Calculations on In2AgRhBa (#107) with LAK (remark: doubtful: it includes the strain energy of another functional's geometry) yield a ΔEf of -0.29 eV/atom.

With GGA-PBEsol, we obtain for AlAgCo2 (#225) a ΔEf of 0.07 eV/atom.

With PET-MAD-S 1.6 (machine-learned potential), we obtain for InGaNSb (#160) (remark: doubtful: it includes the strain energy of another functional's geometry) a ΔEf of -0.14 eV/atom.

With GGA-PBEsol, we obtain for GeSn3O8 (#47) a ΔEf of -1.73 eV/atom.

Calculations on SnPdAg2 (#129) with PET-OMat-S (machine-learned potential) yield a ΔEf of -0.20 eV/atom.

Calculations on SnTiSe4 (#74) with GGA-PBE yield a ΔEf of -0.69 eV/atom.

With GGA-PBE, we obtain for Fe4Mn8Y (#139) a ΔEf of 0.01 eV/atom.

Calculations on Hf3NbSe8 (C2/m) with GGA-PBE (remark: doubtful: it includes the strain energy of another functional's geometry) yield a ΔEf of -1.00 eV/atom.

Calculations on PtHf3S8 (#166) with RPBE (remark: doubtful: it includes the strain energy of another functional's geometry) yield a ΔEf of -1.13 eV/atom.

With PET-OMat-S (machine-learned potential), we obtain for Co2AsSb (#8) a ΔEf of -0.19 eV/atom.

Calculations on SnGe2SiO8 (#10) with PBE+D3(BJ) (remark: doubtful: it includes the strain energy of another functional's geometry) yield a ΔEf of -1.82 eV/atom.

With SevenNet-0 (machine-learned potential), we obtain for SnGeSiSe6 (#3) a ΔEf of -0.14 eV/atom.

With r²SCAN+D3(BJ), we obtain for WTaS2Te2 (#8) a ΔEf of -0.63 eV/atom.

With PET-OMat-S (machine-learned potential), we obtain for Ru3Sc5 (#193) a ΔEf of -0.43 eV/atom.

With optB88-vdW, we obtain for Ta2O5 (Pmmn) a ΔEf of -3.15 eV/atom. Measurements on Ta2O5 (phase not stated) find a formation enthalpy of -488.8 kcal/mol (298 K, combustion calorimetry).

With GGA-PBE, we obtain for Ni3IrGe4 (#11) a ΔEf of -0.31 eV/atom.